When Rh on Cd's site in zinc-blende CdS in F-43m is calculated with r2SCAN with HSE06 band edges, the zero-phonon line (ZPL) for electron capture at q = +1 is 1.39 eV, the reorganisation energy λ for electron capture by a centre of charge +1 is 0.35 eV, the mean phonon energy of the q → q − 1 electron-capture transition with q = +1 is 33 meV, the lower-bound estimate of the Huang–Rhys parameter S for electron trapping in charge state +1 is 10.6, the classical nonradiative multiphonon (NMP) barrier for electron capture in charge state +1 is 0.76 eV and the full width at half maximum of the emission band at 300 K for electron capture at charge +1 is 0.34 eV.
We ran rev-vdW-DF2 with HSE06 band edges on the point defect Pb_Ti in cubic SrTiO3 (with the pure elements as reservoirs) (remark: not checked against measurements) and found that its formation energy with the Fermi level at midgap is 8.39 eV and its lowest-formation-energy charge state at midgap is 0.00 e.
When an ordered monolayer of the thiol C18H38S (R-SH → RS* + H*, R = octadecyl, H* on a surface anion) on unmodified ZrO2(001) in the monoclinic phase (3.73 molecules per nm², 1 per cell) is calculated with BEEF-vdW on rev-vdW-DF2 geometries (remark: this kind of calculation missed its lab check; such changes were mostly too negative; the surface may rebuild to a lower form), the ΔΦ (vacuum level shift, no band bending) is -1.00 eV.
We ran r2SCAN+rVV10 on the reaction 1/2 O2(g) → O(surface) on O-covered Ta(110) at a coverage of 6.5 O atoms/nm², starting from the clean surface (0.92 nm² cell) (remark: this method missed its lab check) and found that its mean differential reaction energy over the range from zero to this coverage is -5.32 eV and its average reaction energy from 4.3 per nm² to this coverage is -5.15 eV.
When an O atom (bonded to 4 In; 2.39 Å from the defect) at an O vacancy holding two H (charge +2; as one H on metal and a hydroxyl; the missing O was bonded to 4 In; nearest metals In at 1.9 Å, In at 2.0 Å, In at 2.4 Å, In at 2.6 Å and In at 3.3 Å) in amorphous In-Zn oxide (In:Zn = 2:1) is calculated with HSE06 on r2SCAN geometries (remark: such values missed their lab check; a learned potential made the glass; includes a lasting rearrangement of the glass), the NQCC C_Q for ¹⁷O is 2.15 MHz.
When a nearest-neighbor O_C–Sn_C pair in C in Fd-3m (charge +1, spin 1/2, about Cs symmetry, nucleus: C with 4 C at 1.51 to 1.56 Å, 1.51 Å from the atom with the most spin) is calculated with HSE06, the isotropic HFCC for ¹³C is -19.9 MHz, the axial component b of the carbon-13 hyperfine tensor (A∥ = a + 2b) is -0.73 MHz, the net spin within the atom's Voronoi cell is -0.009 electrons, the s-orbital spin population in the atom's PAW sphere is -0.003 electrons and the net p-electron spin within the atom's projector augmented-wave sphere is -0.015 electrons.
We ran HSE06 on a nearest-neighbor V_Si–H_i pair in α-quartz SiO2 (net spin 0 μB at charge -1 and 1 μB at charge -2) (remark: a lower electronic state was found; one charge is never the lowest (negative U); other motions may carry the capture; one vibration describes it poorly; from an extrapolated curve; such barriers missed their lab check, and real ones can be far lower) and found that its Marcus barrier for hole capture in charge state -2 is 0.02 eV.
We ran RPBE on a single Ti adatom on the Nb(110) surface (remark: the same calculation in r2SCAN+rVV10 missed its lab check on metal adatoms; functionals disagree on its spin) and found that its adsorption energy referenced to the isolated gas-phase atom (negative if bound) is -4.086 eV.